crystal; space group; method; heat of formation [eV/atom]
Mn-Ru-Sn compound MnRuSn4; #140; DFT-r2SCAN; -0.14
copper telluride Cu3Te8; #148; r2SCAN+rVV10; 0.03
SmPdIn; P-62m; DFT-r2SCAN; -0.90
nickel indium carbide Ni6In2C; #123; DFT-r2SCAN; -0.06
BaInGe; P63/mmc; DFT-r2SCAN; -0.62
Pb3Fe2(PO4)4; #14; r2SCAN+U; -2.20
Pd2O3 (palladium(III) oxide); #12; DFT-r2SCAN; -0.50
Mg-Zr-Sn compound MgZr2Sn; #123; DFT-r2SCAN; -0.34
Pd-In-Sn compound Pd5InSn; #123; DFT-r2SCAN; -0.49
bismuth gallium zirconium oxide BiGaZrO5; #15; DFT-r2SCAN; -2.37
C5H7Br2ClN2O; #14; r2SCAN+rVV10; -0.30
CeCl6F2; #2; r2SCAN+rVV10; -1.78
Ba2Ti2F11; P3221; r2SCAN+U; -3.88
Th5AsS4; #71; DFT-r2SCAN; -1.95
Ba-Sr-Ag-Au compound Ba3Sr3Ag2Au; #189; DFT-r2SCAN; -0.27
C9H14BrCl3; #2; r2SCAN+rVV10; -0.18